Calculated properties

Crystal  System  Method  Distance from the Zn atom to its nearest neighbour, P (charge 0) [Å]  Displacement of the Zn atom from the lattice site (charge 0) [Å]  Distance from the Zn atom to its nearest neighbour, P (charge -1) [Å]  Displacement of the Zn atom from the lattice site (charge -1) [Å]
cubic BP  Zn on B's site  DFT-HSE06  2.15  0.05  2.15  0.02